Calculated properties

Crystal  System  Theory  Remark  Result
O-for-N substitution at a dangling-bond N back-bonded to two Si, near the Si3N4/Al0.25Ga0.75N interface on the polar faces  N-face (000-1) Al0.25Ga0.75N/a-Si3N4 interface 2, 1.8 Å into the Si3N4  HSE06  one site in one model; a metastable level; a nearby site is lower; a lower state of another sort isn't counted; the defect moves or rebonds away from this site; this method missed its lab check  transition level above valence band of Al0.25Ga0.75N (-1/-2) 2.35 eV
V_Ga near the interface of SiO2 on polar Al0.25Ga0.75N surfaces  5.8 Å into the Al0.25Ga0.75N from interface 1, the metal face, (0001), of Al0.25Ga0.75N against SiO2, site bonded to 4 N  HISS  one site in one model; a broken-symmetry spin state; the same calculation in HSE06 missed its lab check  transition level above valence band of Al0.25Ga0.75N (0/-1) 1.54 eV